Calculated properties

formula	symmetry	case	method	remark	result
gallium mononitride	-	(Cd_Ga–v_N) defect complex, most stable configuration of each charge state	hybrid DFT (HSE06)	not checked against measurements	P_min (q = 0), lowest principal value of the elastic dipole tensor P_ij (P > 0 for expansion) 1.1 eV; intermediate eigenvalue of the elastic dipole tensor in charge state 0 (positive for lattice expansion) 4.5 eV; P_1 in the 0 charge state (elastic dipole principal values ordered P_1 ≥ P_2 ≥ P_3, positive for dilatation of the crystal) 5.6 eV
diamond cubic Si	Fd-3m	Au on Si's site next to interstitial F, in its lowest form at each charge	hybrid DFT (HSE06)	-	P_min (q = -1, E_F at VBM), lowest principal value of the elastic dipole tensor P_ij (P > 0 for expansion) -0.1 eV; intermediate principal double-force moment of the defect (elastic dipole, positive = expansive), charge -1, Fermi level at the top of the valence band 11.7 eV; highest principal component of the elastic dipole tensor, P_max (charge state -1, Fermi level at the valence band maximum, positive for expansion of the host) 17.6 eV
α-aluminum(III) oxide	R-3c	(Hf_Al–v_Al) defect complex, most stable configuration of each charge state	DFT (r2SCAN)	the supercell may bias an open shell's anisotropy; not checked against measurements	P_min (q = -1, E_F at VBM), lowest principal value of the elastic dipole tensor P_ij (P > 0 for expansion) 13.3 eV; intermediate principal double-force moment of the defect (elastic dipole, positive = expansive), charge -1, Fermi level at the top of the valence band 20.0 eV; highest principal component of the elastic dipole tensor, P_max (charge state -1, Fermi level at the valence band maximum, positive for expansion of the host) 26.2 eV
3C-SiC	F-43m	Se on Si's site next to a vacancy of Si, in the lowest form on its migration path	DD-r²SCAN	not checked against measurements	P_min (q = +1, E_F at VBM), lowest principal value of the elastic dipole tensor P_ij (P > 0 for expansion) -27.7 eV; intermediate principal double-force moment of the defect (elastic dipole, positive = expansive), charge +1, Fermi level at the top of the valence band -1.4 eV; highest principal component of the elastic dipole tensor, P_max (charge state +1, Fermi level at the valence band maximum, positive for expansion of the host) 5.4 eV
monoclinic hafnium(IV) oxide	P2_1/c	(Ta_Hf–H_i) defect complex, most stable configuration of each charge state	DD-r²SCAN	the pair may not be bound; not checked against measurements	P_min (q = +2, E_F at VBM), lowest principal value of the elastic dipole tensor P_ij (P > 0 for expansion) -10.2 eV; intermediate principal double-force moment of the defect (elastic dipole, positive = expansive), charge +2, Fermi level at the top of the valence band -2.9 eV; highest principal component of the elastic dipole tensor, P_max (charge state +2, Fermi level at the valence band maximum, positive for expansion of the host) 1.9 eV